First-principles data

ordered Cd0.2Hg0.8Te (R3m)
functional: Stillinger-Weber (force field)
mean atomic volume: 33.8 A^3/atom

Au2Rb2ICl5 (P1)
functional: r²SCAN
effective mass of electrons: 0.21 m₀

NbGeCSi(11-20) surface (P3m1), 7.3 Å thin film
functional: PW91
work function: 3.87 eV

Zn3SiGe2N6 (C2/m), V(Zn)⁰ (site 2 of 2), 36-atom supercell
functional: r²SCAN
remark: doubtful: the moment doesn't fit the electron count, so bands are partly filled on this k-mesh
total spin magnetic moment of the cell: 1.277 Bohr magnetons
maximum site-projected spin moment: 0.069 Bohr magnetons

AlMg6B3S12 (Pm)
functional: PET-MAD-S 1.6 (machine-learned potential)
mean atomic volume: 19.0 A^3/atom

ordered Sc0.6In0.4N (C2/m)
functional: AM05
theoretical largest gap near EF: 1.476 eV
theoretical energy gap between occupied and unoccupied states: 1.476 eV

AlB2-type YB2(11-20) surface, 11.5 Å thin film
functional: PET-MAD-S 1.6 (machine-learned potential)
surface energy γ: 2.18 J/m^2

PtInGa (F-43m), Pb substituting for Ga, 1 in 8
functional: GGA-PBEsol
remark: doubtful: it includes the strain energy of another functional's geometry
ΔE_sub: 0.87 eV

ordered Sn0.25Si0.75O2 (P2/m)
functional: SevenNet-0 (machine-learned potential)
mean atomic volume: 9.1 A^3/atom

Sb2STe2 (C2/m)
functional: PBE+D3(BJ)
lattice parameter along the a axis: 15.31 Å
b-axis lattice constant: 4.108 Å
cell length c: 9.036 Å
density: 6.231 g/cc
mean nearest-neighbor separation: 2.750 Å
β (conventional cell): 95.44 deg

TaNb (Cmmm)
functional: GGA-PBEsol
mean atomic volume: 17.6 A^3/atom

Ba2PCl (R-3m), O(Cl), x_O = 14.3%
functional: r²SCAN
total spin magnetic moment of the cell: 1 Bohr magnetons
maximum site-projected spin moment: 0.076 Bohr magnetons